DFT results

Within r²SCAN+rVV10, platinum replacing bismuth in R-phase BiFeO3 (1 in 8) (remark: doubtful: the cells may be in different spin or electronic states, so their differences needn't come from the stated change) is found to have a computed maximum gap around the Fermi energy of 1.283 eV.
Within HSE, B3KS5 [P1] is found to have a computed maximum gap around the Fermi energy of 3.633 eV and a computed E_gap (HOMO-LUMO) of 3.633 eV.